Simulation summary

We ran a dielectric-dependent hybrid + spin-orbit coupling on LaScO3/PbZr0.75Sn0.25O3 on PrScO3(001) (remark: this method failed a lab check: barrier for electrons) and found that its electron barrier from the first layer into the second is -2.60 eV.